DD-PBE0 on HSE06 geometries gives In on the Ga site neighboring Mn on the Ga site in wurtzite gallium nitride (P63mc) (charge -1, spin 5/2, about Cs symmetry, nucleus: Ga with 4 N at 1.91 to 1.96 Å, 3.23 Å from the atom with the most spin, mean of 2 alike) (remark: the isotropic part lacks core polarization) a Fermi contact term for ⁶⁹Ga of 9.56 MHz and a b(⁶⁹Ga) (axial hf term, A∥ = a + 2b) of 0.63 MHz.